Simulation summary

At the HSE06 with spin-orbit coupling level, α-SrTa2O6 (r²SCAN-relaxed geometry) shows a calculated smallest valence-to-conduction band separation at the same k-point of 4.84 eV. Measurements on it find a band gap of 4.4 eV (orthorhombic).
According to vdW-DF3-opt2, orthorhombic NaBaP3O9 in P2_12_12_1 has a calculated smallest valence-to-conduction band separation at the same k-point of 5.44 eV.
At the B3LYP level, zinc-blende GaN in F-43m shows a calculated smallest valence-to-conduction band separation at the same k-point of 3.22 eV. In experiments on it, the band gap is 3.3 eV (zincblende, 0 K, direct).
At the G0W0 from PBE level, β-SrCN2 (r²SCAN-relaxed geometry) shows a calculated smallest valence-to-conduction band separation at the same k-point of 6.25 eV.
According to r2SCAN, hambergite (Be2(BO3)(OH)) has a calculated smallest valence-to-conduction band separation at the same k-point of 6.54 eV.
At the mTASK level, rock-salt BaO in Fm-3m (on the r2SCAN structure) shows a calculated smallest valence-to-conduction band separation at the same k-point of 3.85 eV. In experiments on BaO (Fm-3m), the smallest direct gap is 3.98 eV (NaCl type, single crystal, 2 K, direct gap at X point).
According to vdW-DF2, orthorhombic Tl2SeO4 in Pnma has a calculated smallest valence-to-conduction band separation at the same k-point of 3.08 eV.
According to HISS, orthorhombic CsGdHgSe3 in Cmcm (geometry: r2SCAN-rVV10) has a calculated smallest valence-to-conduction band separation at the same k-point of 2.70 eV. In experiments on it, the band gap is 2.53 eV (orthorhombic, single crystal, (001) face).
According to r²SCAN0, tetragonal YCrO4 in I4_1/amd has a calculated smallest valence-to-conduction band separation at the same k-point of 3.43 eV.
According to AM05, Cu3N in Pm-3m has a calculated smallest valence-to-conduction band separation at the same k-point of 0.59 eV. As measured, Cu3N (Pm-3m) has a smallest direct gap of 1.79 eV (direct Tauc gap, N-rich film sputtered in pure N2 at 3.5 Pa, surface oxidised, transmission).
At the HSE06 level, monoclinic Hg2SO4 in P2/c shows a calculated smallest valence-to-conduction band separation at the same k-point of 4.25 eV.
According to revPBE+D3, CaMgSiO4 olivine has a calculated smallest valence-to-conduction band separation at the same k-point of 4.96 eV.